Compound, Symmetry, Theory, r2SCAN-BTE κl ∥ a at 300 K [W/m-K], r2SCAN lattice thermal conductivity κL in the b direction at 300 K from the phonon Boltzmann equation [W/m-K], "κL,c(300 K) from DFT (r2SCAN) + phonon BTE [W/m-K]", "Mean free path above which phonons carry half of the heat at 300 K (Boltzmann transport, r²SCAN) [nm]", Mean κ_lat at 300 K with no phonon–isotope scattering (r2SCAN phonon BTE) [W/m-K], Proportion of heat-carrying phonon scattering due to four-phonon interactions in an r2SCAN BTE calculation at 300 K [%]
F2 Ga2 O4 Sn1, Pnma, r2SCAN, 5.59, 6.56, 5.48, 49.0, 5.94, 4.3